First-principles data

transition-state theory on ωB97M-V//r2SCAN+rVV10 run on a-SiO2 surface terminated by OH (4.1 nm⁻²), with Ru(PhEt)(Et-chd) anchored through Ru to the O of a surface O-H group whose H has moved to the Et-chd ligand, reaction Ru(PhEt)(Et-chd·H)* + H2 → RuH(PhEt)(Et-chd·H)* + H* (with that H on an atom that held the fragment), 1.45 nm² cell, gas at 10 Pa (remark: not checked against measurements; a lower path may exist; one patch of a glass that a learned potential made; other bonds change too; the precursor's own reaction is doubtful; the saddle may be that of another motion; the slab has a lower form; with estimated vibrations) finished: log10 of the rate constant of the reaction from the adsorbed state in s⁻¹ (250 °C) = 5.5